Within ωB97X-D3(BJ), the gas-phase reactant complex of V(N(CH$_{3}$)$_{2}$)4 + CH$_{3}$OH -> V(N(CH$_{3}$)$_{2}$)3(CH$_{3}$O) + HN(CH$_{3}$)$_{2}$ (protolysis) (S = 1/2) is found to have a scissile V–N bond distance of 1.89 Å, a Mayer bond order (MBO) of the V–N bond cleaved during the reaction of 0.82, a scissile H–O bond distance of 0.98 Å, a Mayer bond order (MBO) of the H–O bond cleaved during the reaction of 0.91, a r_V–O (bond formed during the reaction) of 3.90 Å and a Mayer bond order of the new V–O bond made by the reaction of 0.02.